HfZr5In4 in P4/mmm was studied in r²SCAN (remark: metallic, and in good metals electrons carry most of the heat), where its Pugh ratio (K/G) equals 1.92, its longitudinal sound velocity equals 4.56 km/s, its transverse sound velocity equals 2.53 km/s, its average sound velocity equals 2.82 km/s, its Debye temperature TD equals 298 K and its amorphous limit of the lattice thermal conductivity equals 0.68 W/m-K.

Al1 Mn1 Zn2 in P4/mmm, #123 was studied in r²SCAN (remark: metallic, and in good metals electrons carry most of the heat), where its Pugh ratio (K/G) equals 1.57, its longitudinal sound velocity equals 5.49 km/s, its transverse sound velocity equals 3.22 km/s, its average sound velocity equals 3.57 km/s, its Debye temperature TD equals 443 K and its amorphous limit of the lattice thermal conductivity equals 1.2 W/m-K.

Within r²SCAN, Mn1 Nb1 Rh1 Ti1 in P4mm, #99 (remark: metallic, and in good metals electrons carry most of the heat) is found to have a Pugh ratio (K/G) of 1.99, a longitudinal sound velocity of 5.60 km/s, a transverse sound velocity of 3.07 km/s, an average sound velocity of 3.43 km/s, a Debye temperature TD of 411 K and an amorphous limit of the lattice thermal conductivity of 1.1 W/m-K.

Within r²SCAN, Ir1 Ru3 Zr4 in Pmmm, #47 (remark: metallic, and in good metals electrons carry most of the heat) is found to have a Pugh ratio (K/G) of 2.71, a longitudinal sound velocity of 5.33 km/s, a transverse sound velocity of 2.65 km/s, an average sound velocity of 2.97 km/s, a Debye temperature TD of 342 K and an amorphous limit of the lattice thermal conductivity of 0.88 W/m-K.